Calculated properties

YAg2Zn3 (P6/mmm), (10-10) surface, ending in YZn over Ag and, on the other side, ending in Ag over 2 Zn / r2SCAN / avg. surface energy γ_s 1.18 J/m2 / half the trace of the mean surface stress tensor (tensile positive) 0.5 N/m
In5Ru4La9 (I4/mmm), single phosphorus impurity atom / r2SCAN (remark: it replaces Ru) / solution enthalpy at the solid solubility limit 0.80 eV / volume difference relative to the pure host 4.6 Å³ per solute atom
Magnéli phase tetravanadium heptoxide (001) surface, top layer O, then VO / r2SCAN / average surface stress (f_xx + f_yy)/2 (positive in tension) 1.0 N/m
IrSm3O7 (010) surface (Pm), top layer Sm2O3, then 2 O and, on the other side, top layer 2 O, then SmIr, 2 O, Sm2O3 and 2 O / r2SCAN / avg. surface energy γ_s 1.37 J/m2 / half the trace of the mean surface stress tensor (tensile positive) 1.2 N/m
titanite-type AlCaSiO4F, vacant F site / HSE06 / (+/0) charge transition level above the VBM 4.41 eV / (+/0) charge transition level below the CBM 2.86 eV / (0/-) charge transition level above the VBM 5.05 eV / (0/-) charge transition level below the CBM 2.22 eV
AgCuCdSiSe4 (I-4), (101) surface, ending in half a plane of Cd over Se, from the bulk band edges / HSE06 / ionization potential (IP) 5.65 eV
palladium monoselenide (PdSe) (P4_2/mbc), Cu interstitial defect / HSE06 / (+/0) charge transition level above the VBM 0.91 eV / (+/0) charge transition level below the CBM 0.01 eV
SnScAgS4 (011) surface (Imma), top layer a half-occupied layer of Sn, then Ag, from the bulk band edges / r2SCAN / ionization potential (IP) 5.76 eV
diantimony trisulfide (Sb2S3) (P2_1/m), (011)-oriented surface, top layer S, then S and S, from the bulk band edges / r2SCAN+rVV10 / ionization potential (IP) 5.70 eV
CsVO5Se (001) surface (P2_1), top layer O, then Se and O / r2SCAN / E_SS − E_V (filled surface states) 0.41 eV / average surface stress (f_xx + f_yy)/2 (positive in tension) 0.2 N/m
SrCuScS3 (Cmcm), Sr vacancy / r2SCAN with HSE06 band edges (remark: further charges may be stable) / number of unpaired electrons per defect of charge -1 1 / number of unpaired electrons per defect of charge -2 0.00
InAl3N4 (Cm), In vacancy, in equilibrium with the phases into which the crystal would decompose / r2SCAN with HSE06 band edges / formation energy for E_F in the middle of the band gap 5.60 eV
Mg4Sb2O9 (P-3c1), Sb antisite on the Mg site, Wyckoff position 4d (1/3, 2/3, 0.02) / DD-RSH-CAM / (3+/+) charge transition level above the VBM 4.24 eV / (3+/+) charge transition level below the CBM 2.41 eV
Bi3SbO7 (P-1), F substituting for O, 2i, frac. coords. 0.47 0.38 0.18, growth conditions minimizing the defect's E_form / r2SCAN with HSE06 band edges / defect formation energy at the valence band maximum (q = +1) -1.81 eV / defect formation energy at the valence band maximum (q = 0) 1.69 eV / defect formation energy at the valence band maximum (q = -1) 4.03 eV
GaSr2BaO4F (I4/mcm), vacant Sr site / r2SCAN with HSE06 band edges (remark: further charges may be stable) / emission FWHM at 300 K for electron capture in charge state -1 0.70 eV
tungsten(IV) telluride (WTe2) (P-6m2), neutral vacant Te site, μ_Te at the Te-rich limit / r2SCAN+rVV10 (remark: Another defect let the crystal relax to a form that is 13 meV per atom lower, so the crystal is unstable at 0 K, and these numbers are for the undistorted form) / formation energy before relaxation 3.21 eV / Δμ_tot 0.0 μ_B